Computed values

crystal; space group; functional; result
Cu4ZnHgSn2Se6Te2; Cm, #8; DFT (r2SCAN); "avg. distance from Hg to its 4 NNs 2.707 angstrom; avg. distance from Zn to its 4 NNs 2.548 angstrom"
HgAuCu4Sb2S8; Amm2, #38; DFT (r2SCAN); avg. distance from Hg to its 4 NNs 2.572 angstrom
Zn3Hg2Se2Te3; Imm2; DFT (r2SCAN); avg. distance from Hg to its 4 NNs 2.782 angstrom
AgCdHgAlS4; Ama2, #40; hybrid DFT (HSE06); avg. distance from Hg to its 4 NNs 2.623 angstrom
CdHg2SSeTe; Imm2; DFT (r2SCAN); avg. distance from Hg to its 4 NNs 2.733 angstrom
Cd3Hg3S2Se4; P1; DFT (r2SCAN); avg. distance from Hg to its 4 NNs 2.651 angstrom